First-principles data

compound  system  theory  remark  Arrhenius E_des for intact molecular desorption at 400 °C [eV]  log10(k_des/s⁻¹) for molecular desorption at 250 °C  log10(k_des/s⁻¹) for molecular desorption at 400 °C  log10(k_des/s⁻¹) for molecular desorption at 550 °C
bare Ru(0001) slab  MoO2Cl2 adsorbed on a full inhibitor layer of aniline (bound by aniline → C6H6N* + ½ H2; 1.9 per nm²), supercell area of 1.57 nm²  transition-state theory on optB88-vdW//r²SCAN+rVV10  not checked against measurements; with estimated vibrations  2.62  -7.9  -2.2  1.3